Calculated properties

Q: What does GGA-PBE give for a (110)-oriented surface of stishovite (silicon dioxide) (5.9 Å slab)?
A: The CBM depth below vacuum is 3.8 eV.
In the lab, SiO2 (amorphous) shows an electron affinity of 0.9 eV (300 K, approximate).